DFT results

Calculations on Na₂ZnGeSe₄ (Pc) with PBEsol yield a ⟨ε∞⟩ of 6.118 and a long-wavelength index of refraction (isotropic average) of 2.474.

Calculations on In₂Ga₃Al₂P₇ (R3m) with PBEsol (remark: doubtful) yield a ⟨ε∞⟩ of 10.18, a lattice thermal conductivity at 300 K, averaged over x, y and z of 23.18 W/(m·K), a κph(300 K) perpendicular to the c axis of 27.77 W/(m·K), a κL along the c axis at 300 K of 14.01 W/(m·K), an isotropic average of the lattice thermal conductivity tensor at 300 K in the absence of isotopic disorder of 23.54 W/(m·K) and a long-wavelength index of refraction (isotropic average) of 3.191.

With PBEsol, we obtain for BaSrZnTeO6 (F-43m) (remark: doubtful) a ⟨ε∞⟩ of 4.663 and a long-wavelength index of refraction (isotropic average) of 2.159.

Calculations on Zn₂Hf₂S₅O (P1) with r2SCAN yield a ⟨ε∞⟩ of 7.185 and a long-wavelength index of refraction (isotropic average) of 2.680.

With PBEsol, we obtain for Mg₈Te₇O (P3m1) (remark: doubtful) a ⟨ε∞⟩ of 6.408, a lattice thermal conductivity at 300 K, averaged over x, y and z of 2.131 W/(m·K), a κph(300 K) perpendicular to the c axis of 2.221 W/(m·K), a κL along the c axis at 300 K of 1.953 W/(m·K), an isotropic average of the lattice thermal conductivity tensor at 300 K in the absence of isotopic disorder of 2.162 W/(m·K) and a long-wavelength index of refraction (isotropic average) of 2.531.

Experimentally, Zn2GeO4 (hexagonal, R-3) has a refractive index of 1.769 (at 589 nm, in the basal plane). Calculations on cubic spinel Zn2GeO4 (Fd-3m) with r2SCAN yield a ⟨ε∞⟩ of 4.123, a long-wavelength index of refraction (isotropic average) of 2.031 and a birefringence n∥ − n⊥ relative to the optic axis of 0.000.

With PBEsol, we obtain for Th₄N₄BrCl₃ (I4mm) a ⟨ε∞⟩ of 6.264, a long-wavelength index of refraction (isotropic average) of 2.503 and a birefringence n∥ − n⊥ relative to the optic axis of -0.174.

Calculations on Ba₆ZrO₈ (Fm3̄m) with r2SCAN yield a ⟨ε∞⟩ of 3.672, a long-wavelength index of refraction (isotropic average) of 1.916 and a birefringence n∥ − n⊥ relative to the optic axis of 0.000.

With PBEsol, we obtain for KAgF2 (P63/mmc) a ⟨ε∞⟩ of 2.791, a long-wavelength index of refraction (isotropic average) of 1.671 and a birefringence n∥ − n⊥ relative to the optic axis of -0.042.

With r2SCAN, we obtain for YFCl₂ (C2/c) a ⟨ε∞⟩ of 3.251 and a long-wavelength index of refraction (isotropic average) of 1.803.

Calculations on Ba₄Li₃AgP₄ (Imm2) with r2SCAN (remark: doubtful) yield a ⟨ε∞⟩ of 8.071 and a long-wavelength index of refraction (isotropic average) of 2.841.

With PBEsol, we obtain for Cs₂SnBrI₃ (Immm) (remark: doubtful: two programs disagree under PBEsol) a ⟨ε∞⟩ of 5.876 and a long-wavelength index of refraction (isotropic average) of 2.424.

Calculations on Ba₂BiInS₅ (Cmc2₁) with r2SCAN yield a ⟨ε∞⟩ of 6.140 and a long-wavelength index of refraction (isotropic average) of 2.478.

Calculations on YScSbAsO₈ (I4̄m2) with LDA yield a ⟨ε∞⟩ of 4.086, a long-wavelength index of refraction (isotropic average) of 2.022 and a birefringence n∥ − n⊥ relative to the optic axis of 0.131.

Calculations on Mg₄Al₃GaAs₄O₄ (P1) with r²SCAN+D3(BJ) yield a ⟨ε∞⟩ of 6.586 and a long-wavelength index of refraction (isotropic average) of 2.566.

With PBEsol, we obtain for ordered Ga₀.₂Al₀.₈Sb (I4̄) (remark: doubtful) a ⟨ε∞⟩ of 12.85, a lattice thermal conductivity at 300 K, averaged over x, y and z of 31.31 W/(m·K), a κph(300 K) perpendicular to the c axis of 31.24 W/(m·K), a κL along the c axis at 300 K of 31.44 W/(m·K), an isotropic average of the lattice thermal conductivity tensor at 300 K in the absence of isotopic disorder of 31.85 W/(m·K) and a long-wavelength index of refraction (isotropic average) of 3.585.

Calculations on langasite-type Ca₃Al₃Si₂NbO₁₄ with PBEsol yield a ⟨ε∞⟩ of 3.415, a long-wavelength index of refraction (isotropic average) of 1.848 and a birefringence n∥ − n⊥ relative to the optic axis of 0.068.

With r2SCAN, we obtain for Cs₃AuC₄N₄ (R3c) a ⟨ε∞⟩ of 2.570, a long-wavelength index of refraction (isotropic average) of 1.603 and a birefringence n∥ − n⊥ relative to the optic axis of -0.002.

With PBEsol, we obtain for RbMg₄Sb₃ (P4/mmm) (remark: doubtful) a ⟨ε∞⟩ of 9.207 and a long-wavelength index of refraction (isotropic average) of 3.034.

With PBEsol, we obtain for Ba₂HfS₄ (I4/mmm) (under biaxial strain of -2.25% in the (001) plane, other dimensions fixed) (remark: doubtful) a ⟨ε∞⟩ of 7.821 and a long-wavelength index of refraction (isotropic average) of 2.797.

Calculations on Mg₃Sb₂O₈ (R3̄m) with LDA yield a ⟨ε∞⟩ of 3.793, a long-wavelength index of refraction (isotropic average) of 1.948 and a birefringence n∥ − n⊥ relative to the optic axis of 0.098.

Calculations on NaLuO₂ (P6₃/mmc) (under uniaxial strain of +2% in the [11̄00] direction) with PBEsol+D3(BJ) yield a ⟨ε∞⟩ of 3.731 and a long-wavelength index of refraction (isotropic average) of 1.931.

Calculations on HgZn3S2Se2 (Pm) with PBEsol (remark: doubtful) yield a ⟨ε∞⟩ of 7.641 and a long-wavelength index of refraction (isotropic average) of 2.764.

With PBEsol, we obtain for LiScNiPb (F4̄3m) (remark: doubtful) a ⟨ε∞⟩ of 24.07 and a long-wavelength index of refraction (isotropic average) of 4.906.

As measured, unstrained ZnS (phase not stated) has an electronic permittivity of 5.13 (square of refractive index) and a refractive index of 2.37 (bulk value). With r²SCAN+D3(BJ), we obtain for 15R-zinc sulfide (under uniaxial strain of +3.6% in the [112̄0] direction) a ⟨ε∞⟩ of 5.402 and a long-wavelength index of refraction (isotropic average) of 2.324.

With r2SCAN, we obtain for TlInMo2O8 (P-3m1) a ⟨ε∞⟩ of 3.242, a long-wavelength index of refraction (isotropic average) of 1.800 and a birefringence n∥ − n⊥ relative to the optic axis of -0.073.

With LDA, we obtain for LaInCN2O2 (P3m1) (on the lattice of LaYCN2O2) a ⟨ε∞⟩ of 4.959, a long-wavelength index of refraction (isotropic average) of 2.227 and a birefringence n∥ − n⊥ relative to the optic axis of 0.372.

Calculations on CsBaCO₃F (P6̄m2) with LDA yield a ⟨ε∞⟩ of 2.569, a long-wavelength index of refraction (isotropic average) of 1.603 and a birefringence n∥ − n⊥ relative to the optic axis of -0.109.

With AK13, we obtain for BeCdSe₂ (Cm) (P = 1 GPa) a ⟨ε∞⟩ of 5.524 and a long-wavelength index of refraction (isotropic average) of 2.350.

With r2SCAN, we obtain for Hf₅GeN₈ (R3̄m) (remark: doubtful) a ⟨ε∞⟩ of 8.173 and a long-wavelength index of refraction (isotropic average) of 2.859.

Calculations on PbHg₃S₂Te₂ (Amm2) with PBEsol (remark: doubtful) yield a ⟨ε∞⟩ of 14.74 and a long-wavelength index of refraction (isotropic average) of 3.839.

Calculations on CsAlTe2 (C2/c) with PBEsol yield a ⟨ε∞⟩ of 5.096 and a long-wavelength index of refraction (isotropic average) of 2.257.